Computed values

| formula | space group | system | method | volume [Å³/atom] |
|---|---|---|---|---|
| HfMn2As2 | I4/mmm | -1% biaxial strain in the (110) plane | PET-OMat-S (machine-learned potential) | 15 |
| Sr4N2FI | R-3m | - | r²SCAN | 23 |